Computed values

CaZnSiO4·H2O (Cc), (010) surface by DFT (r2SCAN) => ionization potential 5.72 eV